Simulation summary

We ran PBEsol on a neutral missing C atom (v$_\text{C}$) in Ta$_{2}$RhC (space group R-3m) (28-atom cell, from the pure elements) and found that its E$_{form}$ is 2.5 eV.
We ran r2SCAN on a neutral missing Ta atom (v$_\text{Ta}$) (8-fold site) in Ta$_{8}$W (space group I4/mmm) (27-atom cell, W-rich) and found that its E$_{form}$ is 3.1 eV.
We ran r2SCAN+rVV10 on a neutral missing Si atom (v$_\text{Si}$) in Ti$_{5}$Si$_{3}$O (space group P6$_{3}$/mcm) (36-atom cell, from the pure elements) and found that its E$_{form}$ is 3.5 eV.
We ran MACE-MPA-0 (machine-learned potential) on a neutral missing Pt atom (v$_\text{Pt}$) (11-fold site) in Pt$_{5}$AlSn (space group P4/mmm) (28-atom cell, from the pure elements) and found that its E$_{form}$ is 1.2 eV.
We ran SevenNet-l3i5 (machine-learned potential) on a neutral Sc antisite on the Hf site (Sc$_\text{Hf}$) in Sc$_{2}$Hf$_{2}$N$_{3}$ (space group P-1) (28-atom cell, from the pure elements) and found that its E$_{form}$ is -0.3 eV.
When a neutral missing Ta atom (v$_\text{Ta}$) (site 3 of 7) in Ta$_{7}$WC$_{4}$ (space group Pm) (24-atom cell, from the pure elements) is calculated with rMS-RPBEl (remark: doubtful: it includes the strain energy of another functional's geometry), the E$_{form}$ is 5.3 eV.
We ran BLYP on a neutral Sn antisite on the Na site (Sn$_\text{Na}$) in Na$_{2}$SnF$_{6}$ (space group P-31m) (27-atom cell, from the pure elements) (remark: doubtful: it includes the strain energy of another functional's geometry) and found that its E$_{form}$ is 4.4 eV.
When a neutral Ag-on-In antisite in Ag6InSb (space group Pmm2) (32-atom cell, from the pure elements) is calculated with HSE06 (remark: doubtful: it includes the strain energy of another functional's geometry), the E$_{form}$ is 0.3 eV.
We ran r2SCAN+D3(BJ)-ATM on a neutral native Ti interstitial (Ti$_\text{i}$) in TiPt$_{5}$P (space group P4/mmm) (28-atom cell, from the pure elements) and found that its E$_{form}$ is 2.4 eV.
When a neutral Si vacancy (next to 2 Ge and 2 Si) in GeSi3 (space group Pmmn) (32-atom cell, Si-rich) is calculated with HSE06 (remark: doubtful: it includes the strain energy of another functional's geometry), the E$_{form}$ is 3.9 eV.
When a neutral missing K atom (v$_\text{K}$) (13-fold site) in ordered KNaS$_{0.5}$Se$_{0.5}$ (space group P4mm) (24-atom cell, from the pure elements) is calculated with N12 (remark: doubtful: it includes the strain energy of another functional's geometry), the E$_{form}$ is 2.6 eV.
We ran PBEsol on a neutral missing Al atom (v$_\text{Al}$) (next to 8 Al, 2 Rh and 2 Ti) in TiRh$_{2}$Al$_{8}$ (space group Immm) (33-atom cell, from the pure elements) and found that its E$_{form}$ is 1.8 eV.
When a neutral O vacancy in TiRuO3 (space group R-3) (40-atom cell, from the pure elements) is calculated with HSE06 (remark: doubtful: it includes the strain energy of another functional's geometry), the E$_{form}$ is 4.2 eV.
We ran MACE-MPA-0 (machine-learned potential) on a neutral missing Na atom (v$_\text{Na}$) in NaZnP (space group P6$_{3}$/mmc) (24-atom cell, from the pure elements) and found that its E$_{form}$ is 1.3 eV.
We ran SCAN+rVV10 on a neutral Sc vacancy in YSc2Al3N6 (space group P-3m1) (48-atom cell, from the pure elements) (remark: doubtful: it includes the strain energy of another functional's geometry) and found that its E$_{form}$ is 9.7 eV.
When a neutral missing Cd atom (v$_\text{Cd}$) (next to 4 Te) in PbCd$_{2}$STe$_{2}$ (space group P3m1) (24-atom cell, from the pure elements) is calculated with vdW-DF3-opt2 (remark: doubtful: it includes the strain energy of another functional's geometry), the E$_{form}$ is 2.2 eV.